## Mo_Hf substitutional defect in amorphous Hf41Si11N48, site-averaged
r²SCAN results
remark: not checked against measurements; a learned potential made the glass; some hops differ from the host atom's; sites were chosen for an easy hop of the host's atom
binding energy of the solute–V_Hf pair at neighbouring sites (positive = bound): -0.49 eV